According to ωB97M-V without VV10//ωB97X-D3(BJ), gaseous Ru(Me-amd)2 (name: bis(N,N'-dimethylacetamidinato)ruthenium) (remark: not checked against measurements) has a mean static electronic polarizability volume α′ of 25.7 Å³.
At the ωB97M-V without VV10//ωB97X-D3(BJ) level, gaseous Hf(NMe2)2(OMe) (name: bis(dimethylamido)(methoxo)hafnium) (remark: not checked against measurements) shows a mean static electronic polarizability volume α′ of 21.5 Å³.
At the ωB97M-V without VV10//ωB97X-D3(BJ) level, gaseous BH2(NMe3) (name: dihydrido(trimethylamine)boron) (remark: not checked against measurements) shows a mean static electronic polarizability volume α′ of 11.2 Å³.
At the ωB97M-V without VV10//ωB97X-D3(BJ) level, gaseous GeCl3(NSi2H6) (name: trichloro(disilylamino)germane) (remark: not checked against measurements) shows a mean static electronic polarizability volume α′ of 18.9 Å³.
According to ωB97M-V without VV10//ωB97X-D3(BJ), gaseous BCl(OtBu) (name: (tert-butoxo)chloroboron) (remark: not checked against measurements) has a mean static electronic polarizability volume α′ of 12.9 Å³.
At the ωB97M-V without VV10//ωB97X-D3(BJ) level, gaseous GaMe(OMe) (name: methoxo(methyl)gallium) (remark: not checked against measurements) shows a mean static electronic polarizability volume α′ of 10.2 Å³.
At the ωB97M-V without VV10//ωB97X-D3(BJ) level, gaseous ZrCp(NMe2)2 (name: (cyclopentadienyl)bis(dimethylamido)zirconium) (remark: not checked against measurements) shows a mean static electronic polarizability volume α′ of 25.3 Å³.
At the ωB97M-V without VV10//ωB97X-D3(BJ) level, gaseous InBr3(CO) (name: tribromo(carbonyl)indium) (remark: not checked against measurements) shows a mean static electronic polarizability volume α′ of 17.1 Å³.
At the ωB97M-V without VV10//ωB97X-D3(BJ) level, gaseous SiI4 (name: silicon tetraiodide) (remark: not checked against measurements) shows a mean static electronic polarizability volume α′ of 24.4 Å³.
At the ωB97M-V without VV10//ωB97X-D3(BJ) level, gaseous [InI3]2 (name: indium triiodide dimer) (remark: not checked against measurements) shows a mean static electronic polarizability volume α′ of 42.2 Å³.
According to ωB97M-V without VV10//ωB97X-D3(BJ), gaseous TeHMe (name: hydrido(methyl)tellurium) (remark: not checked against measurements) has a mean static electronic polarizability volume α′ of 8.39 Å³.
At the ωB97M-V without VV10//ωB97X-D3(BJ) level, gaseous AsCl2(SMe) (name: dichloro(methanethiolato)arsine) (remark: not checked against measurements) shows a mean static electronic polarizability volume α′ of 14.0 Å³.
At the ωB97M-V without VV10//ωB97X-D3(BJ) level, gaseous Ag(OH) (name: hydroxosilver) (remark: not checked against measurements) shows a mean static electronic polarizability volume α′ of 4.82 Å³.
At the ωB97M-V without VV10//ωB97X-D3(BJ) level, gaseous Sn(CF3) (name: (trifluoromethyl)tin) (remark: not checked against measurements) shows a mean static electronic polarizability volume α′ of 9.26 Å³.
At the ωB97M-V without VV10//ωB97X-D3(BJ) level, gaseous ZrCl(NMe2) (name: chloro(dimethylamido)zirconium) (remark: not checked against measurements; a ground state's spin is unsure) shows a mean static electronic polarizability volume α′ of 18.5 Å³.
At the ωB97M-V without VV10//ωB97X-D3(BJ) level, gaseous GaMe2(dmae) (name: (2-dimethylaminoethoxo)dimethylgallium) (remark: not checked against measurements) shows a mean static electronic polarizability volume α′ of 16.9 Å³.
According to ωB97M-V without VV10//ωB97X-D3(BJ), gaseous Ru(Me-amd) (name: (N,N'-dimethylacetamidinato)ruthenium) (remark: not checked against measurements; a ground state's spin is unsure) has a mean static electronic polarizability volume α′ of 16.6 Å³.
At the ωB97M-V without VV10//ωB97X-D3(BJ) level, gaseous GaMe2Cl (name: chlorodimethylgallium) (remark: not checked against measurements) shows a mean static electronic polarizability volume α′ of 10.2 Å³.
At the ωB97M-V without VV10//ωB97X-D3(BJ) level, gaseous YMe (name: methylyttrium) (remark: not checked against measurements) shows a mean static electronic polarizability volume α′ of 21.1 Å³.
According to ωB97M-V without VV10//ωB97X-D3(BJ), gaseous NbI2 (name: niobium diiodide) (remark: not checked against measurements) has a mean static electronic polarizability volume α′ of 17.7 Å³.
According to ωB97M-V without VV10//ωB97X-D3(BJ), gaseous SnMe2(NMe2) (name: (dimethylamido)dimethyltin) (remark: not checked against measurements) has a mean static electronic polarizability volume α′ of 17.0 Å³.
According to ωB97M-V without VV10//ωB97X-D3(BJ), gaseous BMe(NMe2)2 (name: bis(dimethylamino)(methyl)borane) (remark: not checked against measurements) has a mean static electronic polarizability volume α′ of 14.5 Å³.
At the ωB97M-V without VV10//ωB97X-D3(BJ) level, gaseous IrClBr2 (name: dibromochloroiridium) (remark: not checked against measurements) shows a mean static electronic polarizability volume α′ of 15.4 Å³.
According to ωB97M-V without VV10//ωB97X-D3(BJ), gaseous SeHCl (name: chlorohydridoselenium) (remark: not checked against measurements) has a mean static electronic polarizability volume α′ of 6.54 Å³.